First-principles data

gaseous InCl(NH3), name: amminechloroindium by ωB97M-V//ωB97X-D3(BJ) => proportion of In 5p character in the extra electron's orbital at the fragmented anion geometry 93 %, root-mean-square (RMS) radius of the attached electron's orbital in the fragmented anion 2.6 Å
gaseous InMe2(NH3), name: amminedimethylindium by ωB97M-V//ωB97X-D3(BJ) => proportion of In 5p character in the extra electron's orbital at the fragmented anion geometry 34 %, proportion of In 5s character in the extra electron's orbital at the fragmented anion geometry 32 %, proportion of C 2p character in the extra electron's orbital at the fragmented anion geometry 19 %, proportion of H 1s character in the extra electron's orbital at the fragmented anion geometry 5 %, proportion of C 2s character in the extra electron's orbital at the fragmented anion geometry 4 %, fraction of the fragmented anion's excess-electron orbital lying outside the occupied free-atom shells 6 %